formula	symmetry	case	method	remark	result
monoclinic PO₂	C2	-	r²SCAN+D3(BJ)	-	lowest optical phonon at the zone centre (negative if imaginary) 24.51 cm⁻¹
rhombohedral Sr₄N₂HI	R-3m	-	HSE06 hybrid DFT	-	energy of formation -0.88 eV/atom
Mg7S3SeTe3	R3m	-	DFT (PBEsol)	-	lowest optical phonon at the zone centre (negative if imaginary) 21.26 cm⁻¹
MgAg2SiTe4	I-42m	-	rSCAN	-	calculated smallest direct gap 0.937 eV
rhombohedral LuCaSeS	R3m	-	TM	doubtful: the cell isn't fully relaxed	energy of formation -1.98 eV/atom
trigonal SnGeSiO₆	P312	-1.5% (0001) biaxial strain	r2SCAN meta-GGA	-	strain normal to the (0001) plane 1.209 %
monoclinic Ti₂CaO₅	C2	-	DFT (PBEsol)	-	energy of formation -3.17 eV/atom
rhombohedral HfCdN₂	R-3m	-1.6% (0001) biaxial strain	r2SCAN meta-GGA	-	energy relative to the unstrained cell 9.511 meV/atom; mean in-plane stress, positive in tension -7.679 GPa